First-principles data

Formula, Space group, System, Functional, Result
Fr2NiF6, Fm-3m, "+1.5% biaxial strain in the (001) plane, other dimensions held", HSE06, mean distance to the nearest neighbour 2.122 Å; shortest distance from F to its first shell of neighbours 1.779 Å; longest distance from F to its first shell of neighbours 1.780 Å
Ti2V2C3, No. 12, "(001) in-plane biaxial strain of -2.25%, no out-of-plane cell relaxation", r2SCAN, mean distance to the nearest neighbour 2.019 Å; shortest distance from C to its first shell of neighbours 1.982 Å; longest distance from C to its first shell of neighbours 2.137 Å
CoAgInSb, Pmn21, on the lattice of CoNiInSb, PBEsol, mean distance to the nearest neighbour 2.511 Å; mean distance from the Ag site to its 10 nearest neighbours 2.696 Å
RhTeCl, No. 12, under +3.6% shear between [001] and [010], HSE06+D3, mean distance to the nearest neighbour 2.515 Å; shortest distance from Cl to its first shell of neighbours 2.501 Å; longest distance from Cl to its first shell of neighbours 2.542 Å
Zr2W2N3, No. 12, "[100] axis strained by +1.6%, remaining dimensions unchanged", r2SCAN, mean distance to the nearest neighbour 2.182 Å; shortest distance from W to its first shell of neighbours 2.130 Å; longest distance from W to its first shell of neighbours 2.173 Å
RbIn2TiCl6, R3, "+1.5% biaxial strain in the (0001) plane, other dimensions held", PBEsol, mean distance to the nearest neighbour 2.625 Å; shortest distance from In to its first shell of neighbours 3.046 Å; longest distance from In to its first shell of neighbours 3.239 Å
Co3CuNi2, No. 156, in the unit cell of Co3PtNi2, PBEsol, mean distance to the nearest neighbour 2.470 Å; mean distance from the Cu site to its 12 nearest neighbours 2.565 Å
Ga2AsSb, R3m, "+2% biaxial strain in the (10-10) plane, other dimensions held", PBEsol, mean distance to the nearest neighbour 2.544 Å; shortest distance from Ga to its first shell of neighbours 2.484 Å; longest distance from Ga to its first shell of neighbours 2.698 Å